First-principles data

[PBE0-D3(BJ) on r2SCAN+rVV10 geometries] amorphous-phase TiSi₂O₆, one HCl molecule, at one cell's bottleneck, in a ring of 3 Ti, 3 Si and 6 O atoms, centred 2.05 Å from the nearest atom of the undisturbed glass, closest contact H to O 2.16 Å (remark: not checked against measurements; a learned potential made the glass; for the intact gas, which may also react with the glass): bottleneck energy of the easiest permeation path through the glass, relative to the permeant in vacuum = 1.59 eV, migration barrier from the lowest-energy site to the highest saddle point on the most favorable path through the glass = 2.06 eV